Computed values

Formula, Method, Result
Σ11(113) GB in Co with interstitial N at site 1, "PET-OMATPES (a learned potential, grain ang: 18, relaxed ang: 12)", segregation energy per defect -0.174 eV; boundary energy 0.3 J/m²; excess volume 0.426 Å
a Σ5(310) grain boundary in Co with B in hole 1 and S in hole 2, PET-OMATPES (a learned potential), segregation energy per defect -1.72 eV; boundary energy -1.37 J/m²; excess volume 1.04 Å
(112̄1) grain boundary in ruthenium with sulfur occupying interstice 1 and replacing the host atoms at the spacious and compressed sites, PET-MAD (a learned potential), segregation energy per defect -1.14 eV; boundary energy -1.93 J/m²; excess volume 2.00 Å
Ru(112̄4) GB with C_i at site 2, "r²SCAN (on a learned potential's structure, coarse mesh)", segregation energy per defect -1.26 eV